DFT results

At the r2SCAN meta-GGA level, Ge substituting for Al in MoSi2-type Au2Al (I4/mmm) (1 in 16) shows a density of states within about 0.4 eV of the Fermi level of 0.232 states/eV per atom.
At the DFT-LDA level, C5 Y4 (Pbam) shows a density of states within about 0.4 eV of the Fermi level of 0.369 states/eV per atom.